DFT results

Task: estimate the GGA-PBEsol result for V randomly substituted for Al in AlNi (space group Pm$\bar{3}$m, No. 221) (24% Al-site defects, equivalent to 11.8 in every 100 lattice sites, spins initialized ferromagnetically).
Answer: mean size of an atom's magnetic moment 0.06 μB and largest size of an atom's magnetic moment 1.14 μB

Q: What does GGA-PBEsol give for Co randomly substituted for Ru in Ru (space group P6$_{3}$/mmc, No. 194) (defect-to-lattice-site ratio 12.0:100, initial spin moments aligned parallel)?
A: The mean size of an atom's magnetic moment is 0.02 μB and the largest size of an atom's magnetic moment is 0.71 μB.

Task: estimate the GGA-PBEsol result for a-Co$_{65}$Mo$_{35}$ (melt-quenched, ferromagnetic initial moments) (remark: a learned potential made the glass).
Answer: mean size of an atom's magnetic moment 0.29 μB and largest size of an atom's magnetic moment 1.32 μB

Q: What does LDA on PBEsol geometries give for a-Co$_{50}$Mo$_{50}$ (melt-quenched, ferromagnetic initial moments) (remark: a learned potential made the glass)?
A: The mean size of an atom's magnetic moment is 0.01 μB and the largest size of an atom's magnetic moment is 0.59 μB.

Task: estimate the GGA-PBEsol result for Co randomly substituted for Al in Al (space group Fm$\bar{3}$m, No. 225) (defect-to-lattice-site ratio 2.9:100, initial spin moments aligned parallel).
Answer: mean size of an atom's magnetic moment 0.00 μB and largest size of an atom's magnetic moment 0.00 μB